## CSe2 (space group Pbcn), at 6 GPa
DFT-LDA results
directionally averaged hole effective mass (harmonic mean): 0.327 m_e

## InGaTeS5 (space group P1)
MS1 results
directionally averaged hole effective mass (harmonic mean): 0.886 m_e